Calculated properties

strontium peroxide (SrO2) [No. 62]
functional: HSE06 hybrid DFT
reflectivity R(λ = 589 nm): 6.323 %
index of refraction at 589 nm: 1.672
imaginary part of the refractive index at 589 nm: 0.000
index of refraction at 193 nm: 1.851
imaginary part of the refractive index at 193 nm: 0.155

Cd2 In3 Mn1 S8 [No. 166], using the Mg2In3MnS8 cell parameters
functional: DFT (PBEsol)
reflectivity R(λ = 589 nm): 27.82 %
index of refraction at 589 nm: 3.035
imaginary part of the refractive index at 589 nm: 0.734
index of refraction at 193 nm: 2.116
imaginary part of the refractive index at 193 nm: 2.013